First-principles data

Formula & Case & Functional & Force pulling the TiO fragment back toward the surface at 12.66 fs [eV/Å] & Force pulling the TiO fragment back toward the surface at 23.31 fs [eV/Å] & Force pulling the TiO fragment back toward the surface at 39 fs [eV/Å] & Force pulling the TiO fragment back toward the surface at 58.65 fs [eV/Å] & Force pulling the TiO fragment back toward the surface at 86.72 fs [eV/Å] & Force pulling the TiO fragment back toward the surface at 123.21 fs [eV/Å] \\
\hline
initially bare TiN(100), then modified (N replaced by 2 O: 1.4 per nm²) & recoil ejection of TiO from the surface, kick along the outward normal to the group TiO as a whole, which has 4 Ti-N and 1 Ti-O bonds to the surface and whose Ti lies 1.65 Å below the highest atom, 0.71 nm² cell at 0 K, one trajectory after a recoil of 7.51 eV & r2SCAN molecular dynamics & 3.53 & 3.91 & 3.40 & 1.76 & 0.98 & 0.54 \\